When interstitial O in α-Al2O3 [R-3c] (charge -1, spin 1/2, about C2 symmetry, nucleus: Al with 6 O at 1.86 to 2.03 Å, 2.48 Å from the atom with the most spin, mean of 2 alike) is calculated with HSE06 hybrid DFT (remark: this charge is never the stable one; the isotropic part lacks core polarization), the ²⁷Al principal hyperfine constant Aii (smallest in magnitude) is -5.60 MHz, the aluminum-27 A-tensor principal value ranked second by magnitude is -7.83 MHz and the largest-magnitude principal component of A(²⁷Al) is -7.90 MHz.